Crystal & Symmetry & Theory & Real part of the dielectric function at 633 nm & Dielectric loss factor ε″ at 633 nm wavelength \\
\hline
Pd3Au2Ga8 & Cmmm & r2SCAN & -9.2 & 22 \\
AlB2-type CaGa2 & P6/mmm & r2SCAN & 3.3 & 26 \\
ScNi4Ga8 intermetallic & I4/mmm & r2SCAN & 2.0 & 18 \\
calcium ruthenium silicide (CaRu2Si2) & Fddd & r2SCAN & 3.0 & 13 \\
vanadium molybdenum silicide (VMo5Si2) & P-4m2 & r2SCAN & 6.8 & 37 \\
Ca3YPd4 intermetallic & P4/mmm & r2SCAN & -10 & 8.0 \\
platinum copper silicide (Pt3CuSi5) & C2/c & r2SCAN & -3.1 & 9.6 \\
RhZnAl4 intermetallic & I4_1/amd & r2SCAN & -8.4 & 6.8 \\
yttrium palladium germanide (Y3Pd4Ge4) & Immm & r2SCAN & 7.4 & 17 \\
PtCu2Au intermetallic & P4/mmm & r2SCAN & -11 & 19 \\
Y5SnBi4 intermetallic & I4/m & r²SCAN+rVV10 & 5.5 & 9.2 \\
MgZr2Ir2 intermetallic & P4/mbm & r2SCAN & 4.0 & 17 \\
Ni2PtCu intermetallic & I-4m2 & r2SCAN & -13 & 22 \\
magnesium titanium boride (MgTiB4) & P6/mmm & r2SCAN & 1.8 & 12 \\
magnesium manganese gallium carbide (MgMn4GaC2) & P-6m2 & r2SCAN & 5.1 & 19 \\
TaCu2Au3 intermetallic & P4/mmm & r2SCAN & -12 & 13 \\
vanadium zinc nitride (V3ZnN) & Cmcm & r2SCAN & 1.4 & 25 \\
strontium gold phosphide (Sr3Au2P4) & C2/m & r2SCAN & 6.2 & 13 \\
MgTi4Ni5 intermetallic & P4/mmm & r2SCAN & 5.6 & 8.9 \\
PtTl2 intermetallic & I4/mcm & r2SCAN & -14 & 17 \\
TiVCu & P4/nmm & r2SCAN & 7.5 & 28 \\
Sc2IrPt intermetallic & P4/mmm & r2SCAN & -7.2 & 10 \\
SrAu4In6 intermetallic & I-42m & r2SCAN & -16 & 21 \\
yttrium scandium zirconium oxide (YSc2ZrO) & P4/mmm & r2SCAN & -2.5 & 15 \\